DFT results

La–Ti co-doped polar o-phase Hf0.5Zr0.5O2 (Pca2_1) with La on 12.5% and Ti on 6.25% of cation sites, compensated by vacancies on 3.12% of O sites, zero stress, single Hf13Zr13La4Ti2O62 SQS, single domain, axis 1 ∥ long axis, axis 3 ∥ P (fluorite reference) by r²SCAN+rVV10 (remark: not checked against measurements) → d31 3.0 pm/V, d32 -2.2 pm/V, d15 4.2 pm/V, d24 13.6 pm/V
polar orthorhombic (Pca21) ZrO2 with Si on 3.12% of the cation sites and Ti on 3.12% of the cation sites, zero stress, single Zr30SiTiO64 SQS, single domain, axis 1 ∥ long axis, axis 3 ∥ P (fluorite reference) by r2SCAN meta-GGA (remark: not checked against measurements; the polar phase is strongly distorted) → d31 -0.4 pm/V, d32 -4.5 pm/V, d15 -4.5 pm/V, d24 19.6 pm/V
polar orthorhombic (Pca21) HfO2 with Sc on 9.38% of the cation sites and V on 9.38% of the cation sites, zero stress, single Hf26Sc3V3O64 SQS, single domain, axis 1 ∥ long axis, axis 3 ∥ P (fluorite reference) by r²SCAN+rVV10 (remark: not checked against measurements; uncertain, as one strain is very soft) → d31 -12.6 pm/V, d32 -1.4 pm/V, d15 -37.0 pm/V, d24 -9.9 pm/V
GaN (wurtzite), Ca content 25% and Nb content 12.5% of cation sites, σ = 0, monodomain, single SQS configuration, Ga30Ca12Nb6N48 by HSE06 hybrid DFT (remark: the same calculation in r2SCAN+rVV10 missed its lab check) → d31 -2.5 pm/V, d15 -6.9 pm/V